Calculated properties

Formula & Space group & System & Theory & Computed electronic band gap [eV] \\
\hline
Mo1 Nb3 Ta2 & Amm2 & - & LDA & 0.00 \\
Au1 Ca1 Sb1 Sr1 & F$\bar{4}$3m & - & PBEsol & 0.39 \\
ordered Ga$_{0.75}$Al$_{0.25}$P$_{0.25}$Sb$_{0.75}$ & Cm & under biaxial strain of -2% in the (010) plane & r²SCAN+D4 & 0.22 \\
Ga1 In1 Mn1 Te4 & I$\bar{4}$ & constrained to the MgInGaTe$_{4}$ lattice & M05-2X & 3.85 \\
Si5Ge3 & P1 & - & PBEsol & 0.00 \\
Cu4 Rb1 S3 & P4/mmm & constrained to the KCu$_{4}$S$_{3}$ lattice & HISS & 0.00 \\
Ag1 Cd1 Na1 Si1 Te4 & I$\bar{4}$ & constrained to the NaAgZnSiTe$_{4}$ lattice & HISS & 2.60 \\
ordered MgS$_{0.5}$Se$_{0.5}$ & P3m1 & - & mTASK & 6.09 \\
ordered CdS$_{0.5}$Te$_{0.5}$ & Cm & - & TASK & 0.00 \\
SnSTe & P3m1 & - & HSE06+D3(BJ) & 0.00 \\
Au1 Ga1 Zr1 & F$\bar{4}$3m & - & DD-PBE0 & 0.82 \\
Li2 Mg1 S1 Se3 Sn1 & P1 & - & B3LYP & 3.10 \\
ordered ZnS$_{0.6}$Se$_{0.2}$Te$_{0.2}$ & Imm2 & - & PBEsol+U & 1.09 \\
Cu1 Ni1 Si2 Y1 & I$\bar{4}$m2 & - & LDA & 0.00 \\
Au1 P1 Sr1 & P$\bar{6}$m2 & - & AM05 & 0.00 \\
ordered Ga$_{0.75}$Al$_{0.25}$Sb & P$\bar{4}$3m & pressurized to 4 GPa & LMBJ & 1.13 \\